DFT results

tetragonal Hf1 In1 Pd2 (P4/mmm, no. 123), (001) biaxial strain ε∥ = +1.6%, ordered-cell indexing
functional: rev-vdW-DF2
density of states within about 0.4 eV of the Fermi level: 0.531 states/eV per atom

trigonal Hf2 N6 Ti3 Zr1 (P3m1, no. 156)
functional: DFT-r2SCAN
density of states within about 0.4 eV of the Fermi level: 0.307 states/eV per atom

MgFeIr2 (Fm-3m), (110) surface, 6.4 Å film
functional: DFT-PBEsol
work function: 4.6 eV

cubic F6 Fr2 In1 Na1 (Fm-3m, no. 225)
functional: DFT-r2SCAN
volume: 18 Å³ per atom

rhombohedral Cl6 Li1 Na2 Tl1 (R3, no. 146), neutral point defect Li_Tl, 40-atom supercell, elemental reference states
functional: SevenNet-0 (machine-learned potential)
formation energy: 0.4 eV

Sr2La2O5 (Cmce), (001) surface, 10.2 Å film
functional: r²SCAN+D3(BJ)-ATM
electron affinity: 1.0 eV

CsTiTe2 (C2/c)
functional: DFT (LDA)
largest spin moment on one atom: 1.207 μB

monoclinic Al1 As1 Se3 (C2/m, no. 12), neutral point defect V_Al, periodic cell with 30 atoms
functional: DFT (LDA)
remark: doubtful
net spin moment of the cell: 0.002 μB
largest spin moment on one atom: 0.000 μB

trigonal Cd1 Hg1 Te2 (P3m1, no. 156)
functional: DFT-HSE06
lattice constant a: 4.637 Å
lattice constant c: 15.20 Å
density: 6.667 g/cm³
mean distance to the nearest neighbour: 2.841 Å
shortest distance between two atoms: 2.840 Å

tetragonal Cu1 Mn1 Te2 (P-4m2, no. 115)
functional: LAK
remark: doubtful: it includes the strain energy of another functional's geometry
formation energy: -0.3 eV per atom

tetragonal Al1 Cu4 Ga1 Sc1 Ti1 (P4/mmm, no. 123), neutral point defect Ga_Al, periodic cell with 32 atoms
functional: DFT-HSE06
density of states within about 0.4 eV of the Fermi level: 0.228 states/eV per atom

trigonal Ag1 F6 K1 Ru1 (P312, no. 149), neutral point defect Ag_i, periodic cell with 27 atoms
functional: DFT-r2SCAN
largest shift of a host atom: 0.419 Å

MgAg2SiSSe3 (Cm), (010) surface, 16.2 Å film
functional: SCAN+rVV10
remark: doubtful: it includes the strain energy of another functional's geometry
surface energy: 0.5 J/m²

triclinic Ba1 Bi2 F12 (P-1, no. 2), two-dimensional crystal, 1 monolayer
functional: HISS
remark: doubtful
hole mass (harmonic mean over directions): 5.308 m_e

tetragonal Mg1 Ru2 Sc1 Zr2 (I4mm, no. 107)
functional: DFT-r2SCAN
formation energy: -0.5 eV per atom

Co1 La1 O1 P1, (100) slab, thickness of about 10 Å, with substitution of the outermost La by Lu
functional: DFT-PBEsol
remark: doubtful
density of states within about 0.2 eV of the Fermi level: 0.308 states/eV per atom